Computed values

1. CuPt-type In$_{0.5}$Al$_{0.5}$P: PBE+D3 formation enthalpy -0.4 eV per atom